Calculated properties

crystal	space group	system	method	remark	result
iridium dioxide	P4₂/mnm	bismuth substituting for iridium, rich limits set by the pure elements or spontaneous vacancies, ignoring other compounds	RPBE on r2SCAN geometries	not checked against measurements	heat of solution of bulk bismuth at the Ir-rich limit 0.63 eV; heat of solution of bulk bismuth at the O-rich limit -1.20 eV
HfN	Fm-3m, no. 225	Fe_{N} defect	optB86b-vdW on r2SCAN geometries	not checked against measurements	Fe impurity formation energy, referenced to bulk Fe and N2 6.05 eV
added Ni atom in a-HfAl2O5	-	total charge +2, EF halfway between the band edges, sample mean over cells with the metal at each cell's lowest-energy site	HSE06 on r2SCAN geometries	not checked against measurements; a learned potential made the glass; the glass settled further in some cells	solution energy relative to a free nickel atom -3.58 eV
TiSi	Pnma	Ru on Ti's site	RPBE on r2SCAN geometries	not checked against measurements	solution energy of Ru relative to bulk Ru and bulk Ti 1.41 eV
Ta	Im-3m, no. 229	B–vacancy complex, boron uptake from B2H6 with H2 evolution, at a site bordered by 9 Ta, counting the cost of creating the vacancy	r2SCAN+rVV10 on rescaled r2SCAN geometries	not checked against measurements	heat of solution without zero-point correction 1.88 eV; solution energy with zero-point vibrational energy (ZPVE) evaluated at the r2SCAN level 1.48 eV
added P atom in a-WSi2	-	optimized from starting points in the largest free-volume pockets, avg. over sites	PBEsol on r2SCAN geometries	not checked against measurements; a learned potential made the glass	solution energy relative to bulk P -0.10 eV
GeS2 glass	-	one NH3 molecule, most stable site in a single supercell, center 2.07 Å from the nearest unperturbed host atom, shortest guest–host distance d(N–Ge) = 1.98 Å	PBE0-D3(BJ) on r2SCAN+rVV10 geometries	not checked against measurements; a learned potential made the glass; bonds of the glass change	ΔE_sol (free gas → dissolved state, negative if exothermic) -1.37 eV
TaN	P-6m2, no. 187	Br_{i} defect, minimum-energy Br_N kick-out configuration, Br adjacent to 6 N and 6 Ta, N host atoms displaced from lattice sites, Br delivered from HBr with release of H2	PBEsol on rescaled r2SCAN geometries	not checked against measurements; the small cell strains the interstitial, raising its energy	heat of solution without zero-point correction 11.89 eV; solution energy with zero-point vibrational energy (ZPVE) evaluated at the r2SCAN level 11.92 eV
Ti2CN	I41/amd, no. 141	Os_{Ti} defect, chemically ordered alloy	r2SCAN	not checked against measurements	solution energy of Os relative to bulk Os and bulk Ti 4.69 eV
an extra Pb atom in organosilicate glass (SiCOH) with CH2 as a quarter of its bridges	-	charge 0, mean over cells' lowest sites	DD-PBE0 on r2SCAN geometries	not checked against measurements; the glass is a bond-switching model	solution energy relative to a free lead atom -0.47 eV
an extra Ni atom in amorphous sp²-bonded BN	-	charge +1, Fermi level at mid-gap, mean over cells' lowest sites	r2SCAN+rVV10 on r2SCAN geometries	not checked against measurements; the glass is a bond-switching model; the glass settled further in some cells	solution energy relative to bulk Ni 1.20 eV; solution energy relative to a free nickel atom -3.65 eV
RuAl	Pm-3m, no. 221	In_{Al} defect	PBEsol on r2SCAN geometries	not checked against measurements	solution energy of In relative to bulk In and bulk Al 1.97 eV
Ta2AlC	P63/mmc	Na on Al's site	r2SCAN	not checked against measurements	solution energy of Na relative to bulk Na and bulk Al 2.80 eV
Mo3Al	Pm-3n	Bi on Al's site, rich limits set by the pure elements or spontaneous vacancies, ignoring other compounds	optB86b-vdW on r2SCAN geometries	not checked against measurements	heat of solution of bulk bismuth at the Mo-rich limit 1.91 eV; heat of solution of bulk bismuth at the Al-rich limit 2.82 eV
interstitial Ni in a-C:H (36 at.% H)	-	charge state 0, averaged over the lowest-energy site in each cell	PBEsol on r2SCAN geometries	not checked against measurements; the glass is a bond-switching model	solution energy relative to bulk Ni 0.83 eV; solution energy relative to a free nickel atom -4.63 eV
WC	P-6m2, no. 187	Rh_{i} defect	PBEsol on r2SCAN geometries	not checked against measurements	solution energy of Rh relative to bulk Rh 10.66 eV